With transition-state theory on optB88-vdW//r2SCAN+rVV10, we obtain for the reaction Ru(tmm)(CO)3 → Ru(tmm)(CO)2* + CO* (Ru(tmm)(CO)3 = tricarbonyl(trimethylenemethane)ruthenium) at a full inhibitor layer of iodoethane (bound by EtI → C2H5* + I*; 1.7 per nm²) on bare TiN(100) (1.78 nm² cell, gas at 10 Pa) (remark: not checked against measurements; an unconfirmed saddle; its electronic state is in doubt; the product can fall back, so it assumes a further step that takes 1 s; with estimated vibrations) a log10 of the net rate per site in s⁻¹, ignoring competing reactions (150 °C) of -0.3, a log10 of the net rate per site in s⁻¹, ignoring competing reactions (250 °C) of -0.5 and a log10 of the net rate per site in s⁻¹, ignoring competing reactions (350 °C) of -2.5.
With transition-state theory on r2SCAN+rVV10, we obtain for HfCl4 adsorbed on a full inhibitor layer of butyl(dimethylamino)dimethylsilane (bound by SiMe2(nBu)(NMe2) + H* → SiC6H15* + C2H7N; 2.5 per nm²), less one molecule per cell, on amorphous HfO2 with 6.7 OH per nm² (1.19 nm² cell, gas at 10 Pa) (remark: not checked against measurements; one patch of a glass that a learned potential made; with estimated vibrations) a log10 of the equilibrium fractional coverage by the intact molecule, ignoring reactions (250 °C) of 0.0.